First-principles data

KLaHgSe3 (space group Cmcm, #63) | r²SCAN+rVV10 | K 3p orbital occupancy per atom 6.0 | K 3p-band center vs. VBM (occupied states) -13.27 eV | La 5d orbital occupancy per atom 1.8 | La 4f orbital occupancy per atom 0.2 | La 4f-band center vs. VBM (occupied states) -0.81 eV | Hg 5d orbital occupancy per atom 9.9
K2TlPuCl6 (space group P21/c, #14) | r²SCAN+U | absolute value of the spin moment μS at the Pu site (SOC included) 4.55 μ_B | total spin moment M_spin with spin–orbit coupling (SOC) 4.85 μB per formula unit
C11H13NO (space group P21, #4) | r²SCAN+rVV10 | effective mass of electrons 9.70 m₀
Mg6Rh2Pd (space group P-3m1, #164) | r²SCAN | ε2 at 0.5 eV excluding the intraband (Drude) term 72 | ε2 at 0.75 eV excluding the intraband (Drude) term 52 | ε2 at 1 eV excluding the intraband (Drude) term 30 | ε2 at 1.25 eV excluding the intraband (Drude) term 20 | ε2 at 1.5 eV excluding the intraband (Drude) term 18 | ε2 at 2 eV excluding the intraband (Drude) term 11